DFT results

Task: estimate the r2SCAN+U result for Mg7Fe2O9 (space group C2).
Answer: enthalpy of formation -2.7 eV per atom

Task: estimate the r2SCANh result for PoTe15O48 (space group R-3, #148).
Answer: computed E_gap 2.6 eV